According to r2SCAN on HSE06 geometries, interstitial Rh in monoclinic HfO2 in P21/c (charge +2, spin 1/2, about Ci symmetry, nucleus: Hf with 7 O at 2.04 to 2.24 Å, 7.03 Å from the atom with the most spin, mean of 2 alike) (remark: hardly checked against measurements for such a metal; the isotropic part lacks core polarization) has an isotropic hyperfine coupling constant of ¹⁷⁷Hf of 2.27 MHz and a dipolar ¹⁷⁷Hf hyperfine coupling constant T (A∥ = a_iso + 2T) of 0.14 MHz.
According to RPBE on rescaled r2SCAN geometries, a free-standing 1.3 nm thick (110) film of Al3Sc in Pm-3m (9 atomic layers, both faces Al-terminated, with 4.2 O atoms/nm² adsorbed in an ordered layer on the top face, 300 K, current along [001]) (remark: not checked against measurements) has a ballistic Landauer conductance per unit width at μ − E_F = -0.2 eV of 8.27 G₀/nm, a ballistic Landauer conductance per unit width at μ − E_F = -0.1 eV of 8.24 G₀/nm, a ballistic Landauer conductance per unit width at μ − E_F = +0.1 eV of 6.75 G₀/nm and a ballistic Landauer conductance per unit width at μ − E_F = +0.2 eV of 6.59 G₀/nm.
According to r2SCAN+rVV10, the reaction F(g) → F(surface) on initially bare Rh(111), after adsorbing 24.1 F per nm² (0.75 nm² cell) (remark: this method missed its lab check; a rebuilt layer, which a real surface needn't reach; r2SCAN+rVV10's magnetism here may be an artefact) has a cumulative average reaction energy up to this coverage, starting from zero of -3.23 eV.
According to TASK, In vacancy in the vicinity of the a-In2O3/a-HfO2 interface (3.0 Å from interface 1 on the amorphous In2O3 side) (remark: one site in one model; one charge is only metastable; the glass itself may hold the carrier; includes a wider rearrangement of the stack; a broken-symmetry spin state; the same calculation in HSE06 missed its lab check) has a defect level (+3/+2) above E_V of a-In2O3 of -0.28 eV.
At the harmonic transition-state theory on r2SCAN+rVV10//rev-vdW-DF2 level, the reaction N2H4* → NH2NH* + H* on Mo(321) precovered with 6.3 Br per nm² (1.11 nm² cell) (remark: the same calculation in rev-vdW-DF2 missed its lab check on clean surfaces' barriers; the barrier may be too high, as the path starts above the reactants' lowest state; any barrier to entering the layer is left out) shows a decadic logarithm of the reactive sticking coefficient at 300 °C in the absence of blocking by the layer of 0.0.
At the LDA level, B3 (zinc blende) AlN substitutionally doped with 8.33 cation% Ti and 8.33 anion% C (fully relaxed, single Al44Ti4C4N44 SQS) (remark: not checked against measurements) shows a unit-cell edge length a of 4.373 angstrom.
At the r2SCAN on r2SCAN+rVV10 geometries level, a surface Ge atom (bonded to 3 O of the adsorbate; 2.4 Å above the adsorbate-free surface's top heavy atom) beside reacted RuO4 (split into GeHO3Ru (with GeH from the slab, on Ge) and O (on Ge)) on Ge(100)-(2×1), with one H on each dimer atom (coverage 0.78 per nm²) (remark: other products may be lower) shows a Bader charge on Ge in the ground state of 1.27 e and a net Bader charge of the core-ionized germanium atom, core-hole charge included of 1.70 e.
According to r2SCAN, an O atom (bonded to 1 Ga and 3 Zn; 3.09 Å from the defect) at an O vacancy (charge 0; the missing O was bonded to 2 Ga and 1 Zn; nearest metals Zn at 1.5 Å, Ga at 1.9 Å, Ga at 2.4 Å, Ga at 2.9 Å and Zn at 3.2 Å) in amorphous Ga-Zn oxide (Ga:Zn = 1:2) (remark: not checked against measurements; a learned potential made the glass; includes a lasting rearrangement of the glass; with the core hole its sign may differ) has an O 1s XPS binding energy shift (initial-state approximation) referenced to the mean of all O sites in the defect-free film of 0.34 eV and a ΔE_B(O 1s, initial state) with respect to the same site in the defect-free cell of -0.33 eV.